First-principles data

Q: What does DFT (r2SCAN) give for tin silicide (Sn₂Si) (No. 74) (+1% uniaxial strain along [010])?
A: The density of states within about 0.2 eV of the Fermi energy is 0.057 states/eV per atom, the E_strained − E_unstrained is 0.824 meV/atom and the uniaxial stress (tension positive) is 0.886 GPa.

Q: What does DFT-PBEsol give for tantalum molybdenum nitride (Ta₃Mo₃N₄) (No. 99) (+6.75% shear strain between [001] and [110])?
A: The density of states within about 0.2 eV of the Fermi energy is 0.325 states/eV per atom, the E_strained − E_unstrained is 23.27 meV/atom and the tangential stress is 9.713 GPa.

Q: What does AM05 give for chromium titanium zirconium nitride (CrTi₃ZrN₅) (No. 107)?
A: The density of states within about 0.2 eV of the Fermi energy is 0.373 states/eV per atom, the spin polarisation in the vicinity of the Fermi level is -10.10 % and the highest spin moment of any atom is 2.354 μB.

Task: estimate the DFT-PBEsol result for MgCNi3 (Pm-3m) (-1.6% biaxial strain in the (001) plane).
Answer: density of states within about 0.2 eV of the Fermi energy 0.842 states/eV per atom, E_strained − E_unstrained 7.016 meV/atom and average of the two in-plane principal stresses (tension taken as positive) -6.787 GPa